DFT results

r²SCAN+rVV10 gives a substrate-free HfO2 film 8 cation layers thick, cut parallel to the (011) plane of the monoclinic P21/c crystal (37 Å² surface cell with 3 O chemisorbed on each side of the slab in a peroxide configuration) (remark: not checked against measurements; the k-mesh can miss a band edge) an electron affinity (from the bulk band edge, face with the higher vacuum level) of 4.42 eV and an electron affinity (from the bulk band edge, face with the lower vacuum level) of 3.18 eV.
r²SCAN+rVV10 predicts that a free-standing (011) film of 8 cation layers cut from monoclinic (P21/c) ZrO2 (in-plane lattice relaxed, with areas as cut, bare) (remark: not checked against measurements; the k-mesh can miss a band edge) has an electron affinity (from the bulk band edge, mean of both faces) of 2.31 eV.